{"formula": "Zn₆CdSe₃Te₄", "sg": "R3m, #160", "case": "neutral tellurium-on-selenium antisite defect (Te_Se) (site 1 of 3), 42-atom supercell, referenced to the pure elements", "xc": "DFT (LDA)", "remark": "doubtful: it includes the strain energy of another functional's geometry", "E_f [eV]": 0.4}
{"formula": "MnGe", "sg": "P213", "xc": "hybrid DFT (HSE06)", "net magnetic moment μ [Bohr magnetons per atom]": 1.4, "experimental value": "saturation moment per atom 0.95 μB (B20, in a saturating field, 5 K, approximate; field-induced technical saturation above about 13 T, helimagnet, magnetization curves)"}
{"formula": "KAg3ZrSe3S", "sg": "R3m", "xc": "DFT (r2SCAN)", "harmonic average of the effective mass of holes over crystal directions [m_0]": 0.766, "ΔH_mix relative to KAg₃ZrSe₄ (P4̄3m) and KAg₃ZrS₄ (P4̄3m) [meV per atom]": -5.929}
{"formula": "Sn₃Pd₂RhYLa₂", "sg": "Amm2, #38", "case": "(010) surface, 13.1-Å-thick slab", "xc": "DFT (r2SCAN)", "mean density of states in a window of roughly ±0.2 eV centred on E_F [states/eV per atom]": 0.491}